Calculated properties

Ca2Ta3C5 (P2/m); r²SCAN; net magnetic moment: 0.0 μB/atom
Pd3PtB2 (P21); r²SCAN; net magnetic moment: 0.0 μB/atom
SrTa2O6 (P42/mnm); r²SCAN; shear modulus: 65 GPa; Young's modulus: 174 GPa
Mo3Ni11C2 (Cmmm), (010) surface, no spin; r²SCAN; surface energy: 1.0 J/m2
CoAu3Sb8 (R-3); r²SCAN; volume: 24 Å³/atom
Zr2TeO6 (P21/c); TASK; calculated excess of the least direct gap over the band gap in TASK: 0.02 eV
Y5ZrN6 (P63/mmc), dilute O solute; r²SCAN; heat of solution of O on N's site: -7.36 eV; heat of solution of O on N's site at saturation: -0.47 eV; change of volume by one atom of O on N's site: -1.9 Å³
Si9C9F (P-3m1), gap: HSE06; the Bethe-Salpeter equation (on r2SCAN's bands); binding energy of the lowest singlet exciton by the Bethe-Salpeter equation: 0.244 eV; separation of the lowest singlet from the first that isn't dark: 41 meV; height of the lowest singlet exciton above the lowest triplet: 16.0 meV